Simulation summary

Task: estimate the OFR2 result for SrAlF6 (Fm-3m) (+1.2% biaxial strain in the (001) plane).
Answer: density of states within about 0.2 eV of the Fermi level 1.671 states/eV per atom, energy relative to the unstrained cell 1.862 meV/atom and mean in-plane stress, positive in tension 1.603 GPa

Q: What does HSEsol give for A15 V3Ge?
A: The density of states within about 0.2 eV of the Fermi level is 1.039 states/eV per atom.

Q: What does PBEsol give for TiRuC (Pmn21)?
A: The density of states within about 0.2 eV of the Fermi level is 0.542 states/eV per atom, the Drude plasma energy (mean over directions) is 2.679 eV and the resistivity times mean free path, ρλ (mean over directions) is 19.17 10⁻¹⁶ Ω m².

Q: What does WC give for SrCaN4 (C2) (-1% uniaxial strain along [010])?
A: The density of states within about 0.2 eV of the Fermi level is 0.436 states/eV per atom, the energy relative to the unstrained cell is 0.179 meV/atom and the uniaxial stress, positive in tension is -0.513 GPa.